Simulation summary

When a (001)-oriented monoclinic GaZn3Ca2 surface (No. 8) is calculated with r²SCAN, the adsorption energy of intact CH4 (r²SCAN) is -0.16 eV.